Calculated properties

ReRhAs₂Te₂ [P1̄, #2] was studied in r²SCAN+rVV10, where its formation energy equals -0.36 eV per atom. WZnMg₂N₄ [I4̄2m, #121] was studied in r²SCAN, where its density equals 5.82 g/cm3, its E_compound − E_competing phases equals 32 meV per atom and its cohesive energy equals 4.83 eV per atom.